{"compound": "PdAgCo8", "space_group": "No. 12", "method": "HSE", "remark": "doubtful: the cell isn't fully relaxed", "enthalpy of formation [eV per atom]": -0.12}
{"compound": "Ti2TaCu3", "space_group": "P2/m", "method": "r²SCAN", "enthalpy of formation [eV per atom]": 0.01}
{"compound": "Al5InSb6", "space_group": "No. 21", "method": "PET-OMAD-S (machine-learned potential)", "enthalpy of formation [eV per atom]": -0.11}
{"compound": "Ga4SiGe3O14", "space_group": "No. 166", "method": "WC", "remark": "doubtful: it includes the strain energy of another functional's geometry", "enthalpy of formation [eV per atom]": -1.85}
{"compound": "Cs4CuAg3Po4", "space_group": "I-42m", "method": "r²SCAN", "enthalpy of formation [eV per atom]": -0.57}
{"compound": "Sn3S2BrCl", "space_group": "No. 8", "method": "DFT-LDA", "remark": "doubtful: it includes the strain energy of another functional's geometry", "enthalpy of formation [eV per atom]": -0.73}
{"compound": "TaV2N", "space_group": "C2/m", "method": "RPA@r2SCAN", "enthalpy of formation [eV per atom]": -0.74}
{"compound": "YInO2", "space_group": "No. 166", "method": "SevenNet-l3i5 (machine-learned potential)", "enthalpy of formation [eV per atom]": -1.59}